Q: What does DD-r2SCAN give for N$_\text{O}$ in monoclinic IGZO (InGaZnO$_4$) (P2/m) (ordered-cation cell, O site, neighbours 2 Ga + 2 Zn, d$_{avg}$ = 2.03 Å, M = 2 μB (q = +1), M = 1 μB (q = 0), metastable at q = +1) (remark: one charge is never the lowest (negative U); such values missed their lab check)?
A: The relaxation energy in charge state +1, from the equilibrium geometry of charge state 0 is 0.79 eV, the HR factor, q = +1, starting at the q = 0 geometry is 24, the ħω_eff, charge state q = +1, along the +1/0 configuration coordinate is 26 meV, the relaxation energy in charge state 0, from the equilibrium geometry of charge state +1 is 1.08 eV, the HR factor, q = 0, starting at the q = +1 geometry is 30 and the ħω_eff, charge state q = 0, along the +1/0 configuration coordinate is 32 meV.

Task: estimate the PBEsol ΔSCF on r2SCAN+rVV10 geometries result for a C atom (in C3H7Cl2Si; bonded to 2 H and 2 C) of reacted Si(nPr)Cl3 (split into C3H7Cl2Si (on O) and Cl (on Si)) on dried amorphous SiO2, with strained, exposed Si and 1.4 free OH per nm² (coverage 0.69 per nm²) (remark: its lab check passed, but had no case like this; one small patch, and a learned potential made the glass; the surface is metastable, as it has a lower form; other products may be lower).
Answer: BE(C 1s) relative to E$_{vac}$ of the surface prior to adsorption (single-line experimental calibration) 290.65 eV

Q: What does DFT (PBEsol) give for the tetragonal polymorph of HfO$_2$ (P42/nmc) (pinned to the (011) surface mesh of the polar phase at -1% biaxial strain, own lowest-energy film orientation) (remark: the same calculation in r2SCAN+rVV10 missed its lab check; the tetragonal cell is distorted, and is tetragonal only on average)?
A: The average low-frequency dielectric constant at constant strain is 26.1, the zero-frequency out-of-plane permittivity, strain-clamped, with in-plane fourfold axis is 26.5, the minimum principal value of the static relative permittivity tensor at fixed strain is 19.2, the intermediate principal low-frequency dielectric constant at constant strain, ionic plus electronic is 26.5 and the largest eigenvalue of the static dielectric tensor at fixed strain is 32.7.

Task: estimate the r2SCAN+rVV10//rev-vdW-DF2 result for CHC* dissociation to C2* + H* on CO/Ru(0001) with 7.9 CO species/nm² (A = 1.02 nm²) (remark: not checked against measurements).
Answer: reaction energy with each species adsorbed separately 0.69 eV

Q: What does r2SCAN on PBEsol geometries give for a random distribution of interstitial carbon in cubic molybdenum (Mo) (Im-3m) (c = 6.0/100 per lattice site)?
A: The electronic density of states at the Fermi energy, N(E$_F$) is 0.62 states/(eV atom).

Q: What does ωB97M-V//r2SCAN+rVV10 give for CF3COOH adsorbed on Si(100)-(2×1), with one H on each dimer atom (coverage 0.85 per nm², intact) (remark: not checked against measurements; at best metastable, as a reacted form is lower in r2SCAN+rVV10)?
A: The E$_{ad}$ (negative values indicate attraction to the surface) is -0.37 eV.